In2Ga2AsSb3 (R-3m) by LDA => atomic volume 23.5 A^3/atom
MnFe3Pt3Ni (Pmm2) by PBEsol+DMFT => maximum dynamically screened moment of a d shell in the paramagnetic state 3.563 μ_B, highest instantaneous on-site magnetic moment of the d electrons 3.729 μ_B